Calculated properties

crystal  space group  case  functional  result
CuRu4Ti5  P4/m  (110) slab, 14.4 Å thin film  r2SCAN+SOC  electronic DOS in a window of about ±0.2 eV centered on the Fermi energy 0.689 states/eV per atom
RhBr3 (rhodium bromide)  C2/m  2D slab, N = 3 layers  r2SCAN+D3(BJ)  theoretical band gap 1.54 eV